First-principles data

According to HSE06, Nb8Al [Fmmm] has a formation energy of -0.1 eV per atom.

According to HSE06, Ti₄AlC₂S [P6̄m2, no. 187] (remark: doubtful: it includes the strain energy of another functional's geometry) has a formation energy of -1.1 eV per atom.